Simulation summary

According to PBEsol, MgCuZn (Pm) has a first-shell ⟨d⟩ at the Cu site of 2.746 Å.